DFT results

At the RPBE-D3//r2SCAN+rVV10 level, ZnEt2 adsorbed on chlorinated rutile TiO2(110), with 2.6 terminal Cl and 2.6 bridging Cl per nm² (coverage 0.87 per nm², reacted: split into Zn (on Cl and O) and C4H10 (unbound), 2 Zn-C bonds opened and 1 C-C bond formed) (remark: not checked against measurements; electrons probably enter the slab's conduction band, so it's sensitive to the cell and method; depends on the slab's thickness; other products may be lower) shows a ΔE_ads, reactive, from the gas phase (exothermic < 0) of -2.36 eV.
According to r2SCAN with HSE06 band edges + a polaron self-interaction correction, the point defect Li_In in rhombohedral ZnInGaO₄ (R3m, no. 160) (in the growth that favours it most, with chemical potentials relative to the elements of -2.91 eV for Li and -2.98 eV for In) (remark: not checked against measurements) has a charge-state -1 formation energy (E_F at the VB maximum) of 5.12 eV.